Calculated properties

PBE+D3(BJ) run on 2H-SnS2, -1% uniaxial strain parallel to [1-100] finished: total energy per atom referenced to zero strain = 0.828 meV atom⁻¹, uniaxial tensile stress (negative in compression) = -1.151 GPa
PBE+D3(BJ) run on trigonal HfSn3Se8 (space group P-3m1), -3.6% biaxial strain parallel to (0001) finished: lattice constant a = 7.362 Å, unit-cell edge length c = 6.223 Å, D_calc = 6.630 g/cc, mean NN distance = 2.669 Å, shortest bond length from Sn to its first coordination sphere = 2.677 Å, longest Sn–X distance (X = first-shell neighbor) = 2.711 Å
HSE06 run on GeTe, atomically thin sheet finished: ionization potential (IP) = 4.43 eV
GGA-PBE run on tetragonal Hf2SiN4 (space group I-42d), -1.2% biaxial strain parallel to (001) finished: CBM effective mass = 0.53 m_e